bare Mo(110), surface Mo atom (bonded to 10 Mo, and to Cl of the adsorbate; level with the adsorbate-free surface's top heavy atom; one of 7 alike) beside the adsorbed product of the step WCl5 → WCl4* + Cl*, coverage 0.89 per nm²; r²SCAN+rVV10 (remark: the product may have lower forms); shortest bond length Mo-Mo 2.64 Å; longest bond length Mo-Mo 3.16 Å; bond length Mo-Cl (to the adsorbate) 2.79 Å